When Tl2MnF6 in Fm-3m, No. 225 is calculated with r2SCAN+U, the thallium 6s occupation number per atom is 1.9, the occupied Tl 6s band center relative to the valence band maximum is -1.44 eV, the thallium 6p occupation number per atom is 0.4, the occupied Tl 6p band center relative to the valence band maximum is -2.91 eV, the manganese 3d occupation number per atom is 4.6 and the occupied Mn 3d band center relative to the valence band maximum is -4.26 eV.
When Sc5Ir6In in Immm, No. 71 is calculated with r²SCAN, the electronic density of states N(E_F) with SO coupling is 0.09 per eV per atom.
When Ti2Ni3Pt3 in Pmmm, No. 47 is calculated with r²SCAN, the single-crystal elastic constant C44 is 149 GPa, the single-crystal elastic constant C55 is 137 GPa and the single-crystal elastic constant C66 is 137 GPa.
We ran HSE06 on Ni2RhIr3 in C2/c, No. 15 and found that its theoretical VBM–CBM gap is 0.00 eV.
When A-site-ordered spinel CuGaCr4S8 is calculated with r²SCAN, the energy offset ΔE to the next same-spin valence band is 0.00 eV.
We ran r2SCAN+rVV10 on C7H4O3Pb in P21/c, No. 14 and found that its mean atomic volume is 11.1 Å3/atom.
We ran r²SCAN on Sc6PtSn2 in P-62m and found that its net spin moment with SOC is 3.49 μB per formula unit.
We ran HSE06 on LiCe2TiO6 in P21/c, No. 14 and found that its theoretical smallest direct gap is 0.34 eV.